Relaxed structures from a DFT study of these cases:
- bulk polar (Pca21) Hf0.5Zr0.5O2; ordered alloy, stress-free
- bulk bcc W; stress-free
- a shorted capacitor of polar (Pca21) Hf0.5Zr0.5O2 (001) between W(110) electrodes; 8 cation planes thick, ordered alloy, bcc W strained to fit the film, abrupt single-domain model

They can include metastable forms, forms that only their symmetry keeps from distorting, and reference structures, such as a clean host or a free molecule. Many lattices were held, and may come from another functional. Learned potentials proposed many of the starting structures, and made any amorphous part.

A periodic stack of film and electrode (1 H, 24 Hf, 96 O, 55 W and 24 Zr atoms), relaxed in r2SCAN+rVV10 with its third lattice vector free:
200
Lattice="5.2453 0 0 0.0046 15.1053 0 -0.3555 3.5583 31.7467" pbc="T T T"
Hf 5.106 10.027 0.052
O 3.381 0.943 0.645
O 0.763 6.613 0.59
O 3.391 11.002 0.63
O 0.761 1.551 0.751
O 3.448 5.984 0.768
O 0.824 11.615 0.801
O 1.406 8.982 1.091
O 4.016 13.609 1.123
O 1.377 14.094 1.143
O 4.003 3.532 1.168
O 1.359 4.038 1.166
O 4.038 8.62 1.183
Hf 0.158 7.605 2.431
Zr 2.755 10.021 2.447
Zr 2.775 15.065 2.434
Hf 0.162 2.615 2.463
Zr 2.786 4.927 2.492
Hf 0.161 12.712 2.463
O 1.916 6.657 3.135
O 4.544 0.932 3.179
O 1.923 1.647 3.18
O 4.552 5.959 3.214
O 4.527 11.008 3.16
O 1.905 11.699 3.201
O 3.859 3.585 3.73
O 1.209 3.986 3.728
O 3.823 8.64 3.695
O 1.175 9.004 3.665
O 3.838 13.677 3.69
O 1.205 14.067 3.703
Zr 2.446 2.605 5.014
Hf 5.073 4.948 5.009
Zr 2.451 7.638 4.976
Hf 5.063 9.989 4.965
Zr 2.452 12.684 4.993
Hf 5.068 15.03 4.98
O 3.304 0.888 5.67
O 0.673 1.621 5.7
O 3.306 5.928 5.673
O 0.687 6.65 5.701
O 3.316 10.963 5.67
O 0.678 11.682 5.692
O 4.028 8.615 6.24
O 1.382 9.019 6.226
O 4.027 13.652 6.235
O 1.377 14.055 6.239
O 4.019 3.584 6.262
O 1.376 3.987 6.26
Hf 0.167 2.63 7.525
Zr 2.786 4.971 7.534
Hf 0.169 7.658 7.514
Zr 2.786 9.99 7.51
Hf 0.164 12.691 7.504
Zr 2.781 15.033 7.515
O 1.933 1.658 8.181
O 4.564 5.954 8.21
O 1.933 6.696 8.2
O 4.551 10.986 8.214
O 1.932 11.715 8.177
O 4.561 16.02 8.195
O 3.864 3.592 8.785
O 1.217 4.003 8.784
O 3.857 8.618 8.785
O 1.216 9.031 8.787
O 3.856 13.655 8.76
O 1.215 14.056 8.768
Hf 5.054 9.989 10.026
Zr 2.463 12.656 10.032
Hf 5.07 15.041 10.007
Zr 2.448 2.618 10.052
Hf 5.066 4.956 10.051
Zr 2.443 7.643 10.067
O 0.657 1.65 10.687
O 3.288 5.914 10.695
O 0.657 6.688 10.726
O 3.29 10.926 10.708
O 0.663 11.709 10.706
O 3.301 15.985 10.685
O 4.007 3.581 11.312
O 1.367 4.002 11.306
O 4.015 8.611 11.344
O 4.037 13.656 11.277
O 1.395 14.078 11.289
O 1.345 9.052 11.359
Hf 0.174 2.614 12.548
Hf 0.236 12.812 12.519
Zr 2.792 4.946 12.597
Hf 0.167 7.6 12.604
Zr 2.776 9.936 12.601
Zr 2.839 15.035 12.576
H 0.194 10.345 12.874
O 1.963 1.671 13.141
O 4.7 10.913 13.143
O 1.992 11.732 13.118
O 4.61 5.862 13.184
O 1.99 6.749 13.165
O 4.624 15.952 13.177
O 3.895 3.52 13.843
O 1.246 3.982 13.825
O 3.927 13.564 13.805
O 1.286 14.079 13.832
O 3.909 8.606 13.892
O 1.214 9.066 13.91
Zr 2.434 2.518 15.075
Hf 5.06 4.866 15.083
Zr 2.437 7.613 15.145
Zr 2.426 12.669 15.096
Hf 5.053 14.983 15.093
Hf 5.066 9.901 15.285
O 3.266 10.879 15.516
O 3.282 5.843 15.572
O 0.634 6.666 15.608
O 0.665 11.689 15.591
O 3.238 15.856 15.573
O 0.63 16.699 15.7
O 1.331 3.84 16.346
O 3.934 3.556 16.412
O 3.981 13.557 16.369
O 1.268 14.075 16.396
O 3.9 8.609 16.462
O 1.279 8.918 16.574
Hf 0.107 2.61 17.606
Zr 2.689 4.874 17.597
Hf -0.001 7.449 17.589
Zr 2.743 10.114 17.597
Hf 0.177 12.663 17.577
Zr 2.828 14.79 17.671
O 4.745 10.767 17.861
O 2.133 12.044 17.854
O 0.744 5.619 17.977
O 3.332 6.748 18.027
O 4.128 16.236 18.065
O 1.484 16.326 18.444
W 0.727 5.308 19.995
W 4.908 10.763 19.982
W 2.136 12.25 19.973
W 1.341 2.601 20.138
W 3.201 6.758 20.057
W 1.547 14.951 20.147
W 4.074 16.322 20.131
W 3.659 3.949 20.164
W 4.459 13.576 20.154
W 0.268 8.107 20.3
W 2.597 9.455 20.287
W -0.21 3.285 22.309
W 2.162 4.66 22.295
W 4.547 6.01 22.321
W 1.676 7.352 22.344
W 1.188 10.198 22.338
W 3.574 11.533 22.305
W 0.71 12.87 22.289
W 3.081 14.255 22.308
W 0.24 15.647 22.322
W 2.631 17 22.334
W 4.051 8.782 22.357
W 3.582 3.958 24.518
W 0.72 5.321 24.519
W 3.111 6.705 24.513
W 0.246 8.096 24.519
W 2.608 9.467 24.535
W -0.249 10.841 24.531
W 2.156 12.215 24.521
W 4.542 13.582 24.518
W 1.669 14.946 24.534
W 4.058 16.324 24.544
W 1.207 17.698 24.523
W 2.134 4.635 26.715
W 4.545 6.022 26.696
W 1.667 7.389 26.706
W 4.039 8.781 26.748
W 0.709 12.869 26.731
W 3.098 14.249 26.737
W -0.252 3.281 26.775
W 1.188 10.161 26.753
W 3.571 11.494 26.764
W 0.251 15.668 26.763
W 2.624 17.014 26.758
W 3.056 6.612 28.796
W 0.293 8.125 28.801
W 1.77 14.905 28.803
W 3.539 4.048 28.857
W 4.604 13.6 28.865
W 0.634 5.332 28.979
W 2.635 9.373 28.988
W 4.917 10.693 29.002
W 2.111 12.074 28.965
W 4.056 16.228 29.022
W 1.183 17.803 28.968
O 1.014 13.538 30.225
O 3.855 12.274 30.326
O 3.007 17.762 30.335
O 0.313 6.907 30.493
O 2.924 7.801 30.511
O 0.224 16.933 30.578
Zr 2.044 6.169 31.669
Hf 4.676 8.473 31.66
Zr 2.175 11.098 31.727
Zr 2.074 16.224 31.654
Hf 4.713 18.609 31.696
